When TaNbCo4 [F-43m] is calculated with LDA, the average DOS within approximately ±0.2 eV of the Fermi level is 1.538 states/eV per atom and the max. atomic spin moment ms is 0.000 μ_B.
We ran LDA on YScPb [I4/mmm] (on the lattice of YScGe) and found that its average DOS within approximately ±0.2 eV of the Fermi level is 1.228 states/eV per atom.